Computed values

Compound & Symmetry & Case & Method & Remark & Result \\
\hline
MgZnO2 & P3m1 & P3m1 order with 50% unlike pairs & MACE-MPA-0 (machine-learned potential) & - & ΔE relative to the P3m1 ordered structure (17% unlike pairs) -4.603 meV per atom \\
SnIn$_{2}$Ag$_{2}$ & Cm & - & r2SCAN meta-GGA & doubtful: it includes the strain energy of another functional's geometry & heat of formation 0.09 eV atom⁻¹ \\
LiNa$_{3}$S$_{4}$ & P$\bar{6}$m2 & -1% uniaxial strain along [0001] & DFT (PBEsol) & without LO-TO splitting & highest phonon wavenumber at q = 0 (without LO–TO splitting) 468 cm-1 \\
Sn$_{2}$KRbO$_{3}$ & R$\bar{3}$m & -0.5% biaxial strain in the (0001) plane & DFT (PBE) & - & computed band gap E$_{g}$ 0.98 eV \\